Calculated properties

According to ωB97X-D3(BJ), the transition state of the gas-phase silylation Ni(Me-amd)2 + Si2H6 → Ni(Me-amd)(SiH3) + SiH3N(C(CH3)(NCH3))(CH3) (singlet path, step 1 of 2; Me-amd: N,N'-dimethylacetamidinate) (remark: spin-contaminated) has an imaginary frequency magnitude of 168 cm^-1, a length of the additional Ni-Si bond between the two reactants of 2.44 angstrom, a Mayer bond index of the additional Ni–Si bond joining the two reactants of 0.41, a net Hirshfeld charge on the first reactant moiety of 0.08 e and an absolute net spin population of the first-reactant fragment of 0.07.
According to ωB97X-D3(BJ), the transition state for the gas-phase ligand-exchange reaction ZrH$_{2}$F$_{2}$ + SiH$_{4}$ → ZrH$_{3}$F + SiH$_{3}$F (reaction path with spin multiplicity 1) has an imaginary frequency magnitude of 231 cm^-1, a length of the additional Zr-Si bond between the two reactants of 2.77 angstrom, a Mayer bond index of the additional Zr–Si bond joining the two reactants of 0.31, a length of the additional Zr-H bond between the two reactants of 2.39 angstrom, a Mayer bond index of the additional Zr–H bond joining the two reactants of 0.14 and a net Hirshfeld charge on the first reactant moiety of -0.06 e.
According to ωB97X-D3(BJ), the transition state of the gas-phase protolysis SiCl3NH2 + NH3 → SiCl2(NH2)2 + HCl (singlet path) has an imaginary frequency magnitude of 146 cm^-1 and a net Hirshfeld charge on the first reactant moiety of -0.32 e.
According to ωB97X-D3(BJ), the protolysis transition state (Ti(CH$_{3}$)Cl$_{3}$ + (CH$_{3}$)$_{3}$CNH$_{2}$ → Ti((CH$_{3}$)$_{3}$CNH)Cl$_{3}$ + CH$_{4}$, gas phase) (reaction path with spin multiplicity 1) has an imaginary frequency magnitude of 1603 cm^-1, a length of the additional Ti-H bond between the two reactants of 1.91 angstrom, a Mayer bond index of the additional Ti–H bond joining the two reactants of 0.23 and a net Hirshfeld charge on the first reactant moiety of -0.17 e.